According to r2SCAN, orthorhombic FeCo3B2(110) [Fmm2] (7.3 Å film) has a net magnetization of 1.13 Bohr magnetons per atom.
According to LDA, the (10-10) surface of SiC [P63/mmc] (7.4 Å film) (remark: doubtful) has a vacuum work function of 6.21 eV. As measured, SiC (4H, P63mc) has a work function of 4.5 eV.
At the PBE level, a neutral vacant O site (VO) (next to 1 Ti and 2 Zr) in orthorhombic ordered Hf0.25Zr0.5Ti0.25O2 [C222] (36-atom cell, from the pure elements) (remark: doubtful: it includes the strain energy of another functional's geometry) shows a ΔEf of 5.73 eV.
According to PBE+D3(BJ), a neutral Ga antisite on the Se site (GaSe) (site 2 of 3) in trigonal ordered GaTe0.25Se0.75 [P3m1] (32-atom cell) has a calculated occupied-unoccupied gap of 0.000 eV.